Calculated properties

[r2SCAN+rVV10] Pd adatom at a close-packed Pt(100) step (remark: the program warned about an electronic state): distance to the nearest Pt atom (at the step's foot) = 2.63 Å, Bader charge (at the step's foot) = 0.14 e, magnitude of its Hirshfeld spin moment (at the step's foot) = 0.00 μB